First-principles data

Calculations on a C atom (in C2H5Al; bonded to 3 H and Al) of the adsorbed product of the step O-AlMe2* + H → O-AlMe(CH2)* + H2 (earlier: AlMe3 monomer binds at O-H and loses Me as CH4) on α-cristobalite SiO<sub>2</sub>(101) with 4.9 Q³ silanols/nm² (coverage 0.61 per nm²) with PBEsol ΔSCF on r2SCAN+rVV10 geometries (remark: its lab check passed, but had no case like this; the product may have lower forms) yield a C 1s binding energy (referenced to the vacuum level of the adsorbate-free surface, calibrated to one measured line) of 289.27 eV.

Calculations on the H<sub>i</sub>–V<sub>As</sub> complex in ZB gallium(III) arsenide (charge +1, spin 1/2, about Cs symmetry, nucleus: As with 4 Ga at 2.45 Å, 6.22 Å from the atom with the most spin) with HSE06 (remark: this charge is never the stable one; rough, as it's sensitive to the k-mesh) yield a ⁷⁵As NQCC of 5.98 MHz and an electric field gradient asymmetry parameter of 0.44.

Calculations on aqueous [MnO4]⁻ (tetrahedral, singlet) with ωB97M-V/SMD//B3LYP-D4 with 12 explicit outer waters yield a ⟨Σq_IAO⟩ of the outer waters of -0.14 e.

With r2SCAN, we obtain for molecular N<sub>2</sub> at an interstitial site in a-Ga-Zn-O (Ga:Zn atomic ratio 1:1) (charge 0, as an N2 molecule, with N bonded to no metal, and N bonded to Zn at 2.21 Å) (remark: a learned potential made the glass) a bond length d(N-N) of 1.094 angstrom, a largest harmonic vibrational wavenumber with only the defect atoms free to move of 2391 cm⁻¹ and an average Bader effective charge of the N in question of -0.04 e.

Calculations on the reactant complex of the gas-phase reaction Zr(N(CH3)2)4 + cyclo[NHSiH2NHSiH2] → Zr(cyclo[NSiH2NHSiH2])(N(CH3)2)3 + HN(CH3)2 (singlet; second reactant: a molecular model of a silazane ring of two Si; surface modeled: silicon nitride) with PBE0-D3(BJ)//ωB97X-D3(BJ) (remark: not checked against measurements; a structure keeps a stray imaginary mode) yield a ΔH(298 K) relative to separated reactants of -76.6 kJ/mol.

Calculations on IF<sub>5</sub> adsorbed on the hydroxylated (0001) surface of α-Al<sub>2</sub>O<sub>3</sub>, with 15.3 bridging OH groups per nm² (coverage 0.73 per nm², intact) with r2SCAN+rVV10 (remark: not checked against measurements) yield a ΔE<sub>ads</sub> (negative means binding) of -1.33 eV.

With r2SCAN+rVV10, we obtain for HfO<sub>2</sub>:Al,Y (antipolar Pbca, Al = 6.25% of cations, Y = 6.25% of cations, compensating V_O = 3.12% of O sites) (stress-free, one quasi-random Hf28Al2Y2O62 cell) (remark: not checked against measurements) a shortest lattice parameter of the pseudocubic cell of 5.012 angstrom, a second-longest pseudocubic lattice parameter of 5.049 angstrom and a length of the longest pseudocubic cell edge of 5.200 angstrom.

Calculations on one titanium atom on an unsupported, defect-free monolayer of 1T-PtSe<sub>2</sub> (at the transition state for passing through) with r2SCAN+rVV10 yield a deformation energy of the sheet of 3.59 eV.